Simulation summary

SrCd2Ge2 in I4/mmm / r²SCAN / principal component of the electric field gradient at the strontium site: 1.92 ×10²¹ V/m² / η of the EFG at Sr: 0.00 / unsigned quadrupole coupling constant (QCC) of Sr: 14.1 MHz / highest Sr NQR frequency: 2.35 MHz / principal component of the electric field gradient at the cadmium site: -3.89 ×10²¹ V/m² / η of the EFG at Cd: 0.00